Computed values

PET-OMAD-S (machine-learned potential) predicts that a neutral Al vacancy (10-fold site) in YCu4Al8 [Immm] (supercell size: 26 atoms, reference: pure elements) has an E_f of 0.68 eV.
SCAN predicts that a thin film exposing the (001) face of Ta3Ge2Si4 (film thickness ca. 13 Å, {0001} surface in the underlying hexagonal setting) has an electronic DOS in a window of about ±0.2 eV centered on the Fermi energy of 0.575 states/eV per atom.
GGA-PBEsol predicts that YNbO4 [P2/c] has a direction-averaged hole mass m_h (harmonic mean) of 1.718 m_e.
r²SCAN predicts that zincblende NbN (110) (8.4-Å-thick slab) has an electronic DOS in a window of about ±0.2 eV centered on the Fermi energy of 0.589 states/eV per atom.